First-principles data

We ran r²SCAN+rVV10 on C12H12N2Te2 (#2) (-1.5% uniaxial strain along [001]) and found that its harmonic mean of the directional hole effective masses is 1.241 m_e, its E_strain is 0.058 meV atom⁻¹ and its uniaxial tensile stress (negative in compression) is -0.175 GPa.
Measurements on unstrained CdTe (F-43m) find a hole mass of 0.72 m_e. We ran DFT-PBEsol on wurtzite cadmium(II) telluride (#186) (-1.6% biaxial strain in the (10-10) plane) and found that its harmonic mean of the directional hole effective masses is 0.175 m_e, its E_strain is 3.636 meV atom⁻¹ and its mean in-plane stress (negative in compression) is -1.014 GPa.
We ran r²SCAN+D3(BJ) on thiocarbamide (#14) (at 4 GPa) (remark: doubtful) and found that its harmonic mean of the directional hole effective masses is 1.915 m_e.
When thortveitite-type magnesium diarsenate (+2% uniaxial strain along [010], other dimensions held) is calculated with DFT-PBEsol, the harmonic mean of the directional hole effective masses is 1.393 m_e, the median optical transition energy E_med is 9.615 eV, the E_strain is 1.938 meV atom⁻¹ and the uniaxial tensile stress (negative in compression) is 3.023 GPa.
When NaCrSe2 (sodium chromium selenide) (#164) is calculated with DFT-PBEsol (remark: doubtful), the harmonic mean of the directional hole effective masses is 3.114 m_e.
When CHN5O3 (#9) (-2.4% uniaxial strain along [001]) is calculated with HSE06+D3 (remark: doubtful), the harmonic mean of the directional hole effective masses is 4.639 m_e.
We ran vdW-DF on MgZrSi2O7 (#5) and found that its harmonic mean of the directional hole effective masses is 2.774 m_e.
We ran DFT (LDA) on ordered Mg0.375Cd0.25Zn0.375O (#8) and found that its harmonic mean of the directional hole effective masses is 0.701 m_e.
We ran DFT-r2SCAN on PbCd4Se5 (Imm2) (-4.5% uniaxial strain along [001], other dimensions held) (remark: doubtful) and found that its harmonic mean of the directional hole effective masses is 3.893 m_e.
When C10H9BrClNO2 (P21) (at 8 GPa) is calculated with r²SCAN+D3(BJ), the harmonic mean of the directional hole effective masses is 2.480 m_e.
When caesium auride (#221) (at 8 GPa) is calculated with DFT-PBEsol, the harmonic mean of the directional hole effective masses is 0.026 m_e.
We ran vdW-DF-cx on ordered Cs0.75Na0.25Te (#71) (remark: doubtful: the gap is so narrow that the bands may be inverted) and found that its harmonic mean of the directional hole effective masses is 1.012 m_e.
When BiCl5 (bismuth chloride) (#194) is calculated with HSE06+D3 (remark: doubtful), the harmonic mean of the directional hole effective masses is 4.577 m_e.
When ordered Sc2S0.5Se1.5Te (#160) is calculated with r²SCAN+rVV10, the harmonic mean of the directional hole effective masses is 0.468 m_e.
When orthorhombic cadmium diphosphide is calculated with MVS, the harmonic mean of the directional hole effective masses is 0.597 m_e.
In experiments on unstrained TiO2 (anatase, I41/amd), the hole mass is 0.8 m_e (298 K). We ran GFN1-xTB (tight binding) on brookite titanium(IV) oxide (+1.5% uniaxial strain along [100], other dimensions held) and found that its harmonic mean of the directional hole effective masses is 3.087 m_e, its E_strain is 1.380 meV atom⁻¹ and its uniaxial tensile stress (negative in compression) is 3.052 GPa.